First-principles data

* As vacancy near the heterointerface of In0.5Ga0.5As grown pseudomorphically on InP(001), 0.8 Å from interface 1 on the In0.5Ga0.5As side, at a site with 1 Ga and 3 In nearest neighbours: HSE06 (remark: one site in one model; one charge is only metastable; this method missed its lab check) Franck–Condon (vertical) charge transition level, +3 → +2, above the In0.5Ga0.5As valence band edge 0.47 eV, energy gained by relaxing the defect in charge state +2 from the geometry of charge state +3 0.50 eV, configuration coordinate displacement ΔQ for the +3/+2 transition 8.4 amu^½ Å